## Pb4SnSe5 [I4/mmm, no. 139], under biaxial strain of +2% in the (001) plane
PBE results
calculated energy gap: 0.25 eV

## Zr3SiO8 [C2/m, no. 12], at the lattice parameters of Ti3SiO8
GLLB-SC results
calculated energy gap: 5.34 eV

## Ni6In2BiSb [Pmm2, no. 25]
PBEsol results
calculated energy gap: 0.00 eV

## rhombohedral perovskite KNbO3, -2.4% uniaxial strain parallel to [11-20]
HSE06@PBE results
calculated energy gap: 3.77 eV

## RuPd2NiSi4 [Pm, no. 6]
revTPSS results
calculated energy gap: 0.00 eV

## C40 VSi2 [P6422], -4.5% uniaxial strain along [11-20], other dimensions held
LDA results
calculated energy gap: 0.00 eV
expt.: unstrained VSi2 (P6222): band gap 0 eV (a metal, no gap)

## MgHgZnTe3 [Cm], on the lattice of CdHgZnTe3
RPBE results
calculated energy gap: 0.92 eV

## InGa3N3As [P3m1]
PBE+D3 results
calculated energy gap: 0.00 eV

## SrAl2TiO6 [I-42m, no. 121]
PBE results
calculated energy gap: 1.40 eV

## BaMoP2O8 [C2/m], +2% biaxial strain in the (001) plane
LDA results
calculated energy gap: 0.00 eV

## ordered In0.5Al0.25Ga0.25N [Cm, no. 8], under biaxial strain of +1% in the (100) plane
HSE06@PBE results
calculated energy gap: 1.80 eV

## LiZnPO4 [I-4, no. 82], +2% uniaxial strain parallel to [001]
PBE results
calculated energy gap: 4.27 eV